With ωB97M-V//r2SCAN+rVV10, we obtain for the reaction [C2H3O2]* + Ru(dmpd)2 → dmpd* + [C2H3O2]Ru(dmpd) (Ru(dmpd)2 = bis(2,4-dimethylpentadienyl)ruthenium) at a full inhibitor layer of acetic acid (bound by AcOH + OH* → C2H3O2* + H2O; 3.4 per nm²), less one molecule per cell, on a-SiO2 with an OH site density of 4.1 sites/nm² (1.45 nm² supercell) (remark: not checked against measurements; one patch of a glass that a learned potential made; the slab has a lower form) an E(separated products) − E(separated reactants) of 1.61 eV. With rev-vdW-DF2//r2SCAN+rVV10, we obtain for the reaction O-H* + Mo(NtBu)2(NMe2)2 → O-Mo(NtBu)2(NMe2)* + HNMe2 (Mo(NtBu)2(NMe2)2 = bis(tert-butylimido)bis(dimethylamido)molybdenum) at a full inhibitor layer of ethanol (bound by EtOH + OH* → C2H5O* + H2O; 5.4 per nm²), less one molecule per cell, on amorphous Al2O3 with 7.2 OH per nm² (1.11 nm² cell) (remark: not checked against measurements; one patch of a glass that a learned potential made; the slab has a lower form) a reaction energy before product desorption, relative to the separated reactants of 0.70 eV and an E(separated products) − E(separated reactants) of 1.05 eV. Calculations on the reaction Mg-O + H2O → Mg-OH + H-O of one molecule with one Mg-O bond in a-CaMgSi2O6 (lowest obtained in a survey of bonds of the same type) with PBE0-D3(BJ) on r2SCAN+rVV10 geometries (remark: the same calculation in r2SCAN+rVV10 missed its lab check on reaction energies; a learned potential made the glass; the search is unsure in glasses with a metal; the attacked bond doesn't fully break; includes a lasting rearrangement of the glass) yield a ΔrE relative to the infinitely separated molecule and glass, negative if exoergic of -1.12 eV. With rev-vdW-DF2, we obtain for loss of one Cl atom from adsorbed SiClI3 to the surface, forming SiI3* and Cl*, on Si-terminated CoSi2(111) (remark: not checked against measurements) a reaction energy with each species adsorbed separately of -1.01 eV. Calculations on the reaction N-H* + Hf(MeCp)2Me(OMe) → N-Hf(MeCp)2Me* + MeOH (Hf(MeCp)2Me(OMe) = methoxo(methyl)bis(methylcyclopentadienyl)hafnium) at a full inhibitor layer of acetylacetone (enol) (bound by Hacac + NH2* → C5H7O2* + NH3; 3.4 per nm²), less one molecule per cell, on amorphous Si3N4 with surface densities of 4.3 NH2 and 4.3 NH per nm² (1.16 nm² supercell) with ωB97M-V//r2SCAN+rVV10 (remark: not checked against measurements; a spectator ligand has slipped on or left its metal; its edge-sharing tetrahedra may be unusually reactive; one patch of a glass that a learned potential made; the slab has a lower form) yield a reaction energy before product desorption, relative to the separated reactants of 2.10 eV. With r2SCAN+rVV10//rev-vdW-DF2, we obtain for the reaction CH3OH* → CH2OH* + H* on Si-terminated NiSi2(111) (remark: not checked against measurements) a reaction energy with each species adsorbed separately of -0.28 eV. With optB88-vdW//rev-vdW-DF2, we obtain for the reaction H2* → 2 H* on Al/Ni-terminated NiAl(110) precovered with 8.5 Cl per nm² (surface cell area 0.94 nm²) (remark: not checked against measurements) a reaction energy with each species adsorbed separately of 0.59 eV. With optB88-vdW//r2SCAN+rVV10, we obtain for the reaction HfCp(NMe2)3 → C11H22HfN3* + H* (by C-H scission; HfCp(NMe2)3 = (cyclopentadienyl)tris(dimethylamido)hafnium) at a full inhibitor layer of butyl(dimethylamino)dimethylsilane (bound by SiMe2(nBu)(NMe2) → SiC8H20N* + ½ H2; 2.0 per nm²) on bare tungsten(110) (1.48 nm² supercell) (remark: not checked against measurements; a product has no bond to the surface, and might desorb) a reaction energy before product desorption, relative to the separated reactants of -0.19 eV. Calculations on amidinate ligand loss Al(Me-amd)(CH3)* → Al(CH3)* + Me-amd* on mixed Al/Ir-terminated IrAl(110) (Me-amd: N,N'-dimethylacetamidinate) with RPBE//rev-vdW-DF2 (remark: this method puts whole depositions too far uphill) yield a reaction energy with each species adsorbed separately of 0.01 eV. Calculations on the reaction NH3* → NH2* + H* on Rh(111) precovered with 7.9 NH per nm² (1.01 nm² cell) with rev-vdW-DF2 (remark: not checked against measurements; the layer rearranges into a higher form than its reference, and a lower one may exist) yield a reaction energy with each species adsorbed separately of 0.78 eV. Calculations on MoCl5* + BH2* → MoCl4* + BH2Cl* on Mo(111) with r2SCAN+rVV10//rev-vdW-DF2 (remark: this method puts whole depositions too far uphill) yield a reaction energy with each species adsorbed separately of 0.62 eV. With rev-vdW-DF2, we obtain for the reaction Ir(EtCp)(chd)* → Ir(cyclo[CH2CHCHCHCHCH])(EtCp)* + H* on Ir(211) (chd: 1,3-cyclohexadiene) (remark: this method puts whole depositions too far uphill) a reaction energy with each species adsorbed separately of -1.30 eV. With r2SCAN+rVV10, we obtain for the reaction H2 → H* + H* (on the surface's metal atoms) on Ru(0001) with a (2×2) overlayer of 0.25 ML O in hcp hollow sites (1.01 nm² supercell) (remark: not checked against measurements) a reaction energy from the separated reactants to the adsorbed products, with the surface annealed of -0.86 eV. With RPBE//rev-vdW-DF2, we obtain for the reaction (Cp)* → cyclo[CCHCHCHCH]* + H* on Al-terminated γ-TiAl(110) (remark: not checked against measurements) a reaction energy with each species adsorbed separately of 0.50 eV. With rev-vdW-DF2//r2SCAN+rVV10, we obtain for the reaction Ru(tmm)(CO)3 → Ru(tmm)(CO)2* + CO (Ru(tmm)(CO)3 = tricarbonyl(trimethylenemethane)ruthenium) at a full inhibitor layer of (dimethylamino)trimethylsilane (bound by SiMe3(NMe2) + H* → SiC3H9* + C2H7N; 2.5 per nm²), less one molecule per cell, on disordered RuO2/Ru(0001) with 3.8 OH nm⁻², a stand-in for ruthenium's native oxide (1.57 nm² supercell) (remark: not checked against measurements; its electronic state is in doubt; one patch of a glass that a learned potential made) an E(separated products) − E(separated reactants) of -0.21 eV. With optB88-vdW//r2SCAN+rVV10, we obtain for the reaction C4H9S* + H2 → BuSH + H* at a full inhibitor layer of butanethiol (bound by BuSH → C4H9S* + ½ H2; 6.1 per nm²) on bare copper(111) (1.48 nm² supercell) (remark: r2SCAN+rVV10 missed its lab check on layers' densities and losses) a reaction energy before product desorption, relative to the separated reactants of 0.74 eV, an E(separated products) − E(separated reactants) of 1.70 eV, a ΔE_rxn (separated reactants → separated products, surface annealed) of 1.45 eV and an energy required to desorb the gaseous product of 0.96 eV. With rev-vdW-DF2//r2SCAN+rVV10, we obtain for the reaction [C6H6N]* + HfCl4 → Cl* + [C6H6N]HfCl3 at a full inhibitor layer of aniline (bound by aniline + OH* → C6H6N* + H2O; 2.7 per nm²) on OH-terminated a-MoO3 (4.1 OH/nm²) as a model for molybdenum native oxide (1.46 nm² supercell) (remark: not checked against measurements; one patch of a glass that a learned potential made) an E(separated products) − E(separated reactants) of 0.58 eV. With optB88-vdW//r2SCAN+rVV10, we obtain for the reaction O-H* + Ru(tmm)(CO)3 → O-Ru(CO)3(tmm·H)* (Ru(tmm)(CO)3 = tricarbonyl(trimethylenemethane)ruthenium) on wurtzite-type CoO(0001) surface with a bridging OH coverage of 5.7 nm⁻² (model of the native oxide of Co) (1.40 nm² supercell) (remark: not checked against measurements; this method nearly closes the oxide's gap) a reaction energy before product desorption, relative to the separated reactants of -0.59 eV. With r2SCAN+rVV10//rev-vdW-DF2, we obtain for the RhH(PF3)2* → Rh(PF3)2* + H* step on the Si-terminated RhSi(011) slab (MnP prototype, axes b < a < c) (remark: this method puts whole depositions too far uphill) a reaction energy with each species adsorbed separately of -0.12 eV. Calculations on the formation of SiCl2* and iPr-amd* from SiCl2N(C(CH3)(NCH(CH3)2))(CH(CH3)2)* on the NiSi(111) surface terminated by Ni and Si atoms (iPr-amd: N,N'-diisopropylacetamidinate) with optB88-vdW//rev-vdW-DF2 (remark: not checked against measurements) yield a reaction energy with each species adsorbed separately of -0.55 eV. Calculations on the reaction [C4H9S]* + Hf(NMe2)4 → NMe2* + [C4H9S]Hf(NMe2)3 (Hf(NMe2)4 = tetrakis(dimethylamido)hafnium) at a full inhibitor layer of butanethiol (bound by BuSH + OH* → C4H9S* + H2O; 5.2 per nm²), less one molecule per cell, on a-InGaZnO4 with an OH site density of 6.9 sites/nm² (1.16 nm² supercell) with r2SCAN+rVV10 (remark: not checked against measurements; one patch of a glass that a learned potential made; the slab has a lower form) yield a reaction energy before product desorption, relative to the separated reactants of 0.17 eV and an E(separated products) − E(separated reactants) of 0.90 eV. Calculations on the reaction Cl* + H* → HCl(g) (recombinative desorption) at the two atoms of one dimer (Ge-Cl and Ge-H) on otherwise H-covered Si(001)-2×1, with its top three layers of Ge (2.36 nm² surface cell) with r2SCAN+rVV10 (remark: not checked against measurements) yield a reaction energy including product desorption of 2.10 eV, a reaction energy to the adsorbed products, before desorption of 1.79 eV and an energy of desorption of the gaseous product of 0.32 eV. Calculations on the reaction SiCl2OH* → SiCl2* + OH* on Si-terminated tetragonal MoSi2(112) with optB88-vdW//rev-vdW-DF2 (remark: not checked against measurements) yield a reaction energy with each species adsorbed separately of -0.17 eV. Calculations on the reaction of adsorbed MoCl4 with adsorbed Si to form adsorbed MoCl3 and adsorbed SiCl on the Si-terminated (110) facet of Mo3Si with r2SCAN+rVV10//rev-vdW-DF2 (remark: this method puts whole depositions too far uphill) yield a reaction energy with each species adsorbed separately of -0.39 eV. Calculations on the reaction Ti(N(CH3)2)2(NH2)Cl2* → Ti(N(CH3)2)2(NH2)Cl* + Cl* on N/Ti-terminated TiN(100) with optB88-vdW//rev-vdW-DF2 (remark: this method puts whole depositions too far uphill) yield a reaction energy with each species adsorbed separately of -0.13 eV. With optB88-vdW//rev-vdW-DF2, we obtain for the reaction RhCl(CO)2* + AlH2* → Rh(CO)2* + AlH2Cl* on Al/Rh-terminated RhAl(110) (remark: this method puts whole depositions too far uphill) a reaction energy with each species adsorbed separately of -1.27 eV. With r2SCAN+rVV10//rev-vdW-DF2, we obtain for *CH3NHCH → *CH3NHC + *H on the Al/Co-terminated CoAl(110) facet (remark: not checked against measurements; the slab's lower magnetic state isn't used) a reaction energy with each species adsorbed separately of -1.00 eV. Calculations on the etch step *Nb + *F → NbF(g) (the Nb is an adatom, and takes F from the terrace) on Nb(110) with 0.8 F/nm² on the terrace (1.23 nm² surface cell) with r2SCAN+rVV10 (remark: not checked against measurements) yield a reaction energy to the adsorbed products, before desorption of 0.48 eV and a reaction energy to the adsorbed product in its most stable configuration found of 0.30 eV. Calculations on the reaction [C2H3O2]* + MoO2Cl2 → Cl* + [C2H3O2]MoO2Cl* at a full inhibitor layer of acetic acid (bound by AcOH → C2H3O2* + ½ H2; 6.8 per nm²), less one molecule per cell, on bare cobalt(0001) (1.47 nm² supercell) with optB88-vdW//r2SCAN+rVV10 (remark: not checked against measurements) yield a reaction energy before product desorption, relative to the separated reactants of -1.55 eV. Calculations on the surface reaction MoO(NH)(OH)Cl2(ads) → MoO(OH)Cl2(ads) + NH(ads) on Mo/N-terminated β-Mo2N(001) with r2SCAN+rVV10//rev-vdW-DF2 (remark: this method puts whole depositions too far uphill) yield a reaction energy with each species adsorbed separately of -0.67 eV. Calculations on loss of one H atom from adsorbed CNH to the surface, forming CN* and H*, on Si-terminated NbSi2(10-12) with optB88-vdW//rev-vdW-DF2 (remark: not checked against measurements) yield a reaction energy with each species adsorbed separately of 0.23 eV. With rev-vdW-DF2//r2SCAN+rVV10, we obtain for the reaction OH* + Hacac → acac* + H2O (Hacac = acetylacetone (enol)) on a-HfO2 with an OH site density of 6.7 sites/nm² (1.19 nm² supercell) (remark: not checked against measurements; one patch of a glass that a learned potential made) a reaction energy before product desorption, relative to the separated reactants of -0.98 eV, an E(separated products) − E(separated reactants) of -0.39 eV and an energy required to desorb the gaseous product of 0.60 eV.